HfGeO4 (No. 119), fixed TiGeO4 cell by HSE -> calculated min. direct gap 6.370 eV, polycrystalline shear modulus in the Voigt-Reuss-Hill approximation 36.91 GPa, Hill Young's modulus EH 106.5 GPa, C11 523.6 GPa, C12 215.2 GPa, C13 248.9 GPa
SnPtSe3 (No. 12) by r2SCAN+rVV10 (remark: doubtful) -> conduction-band effective mass 0.33 m_e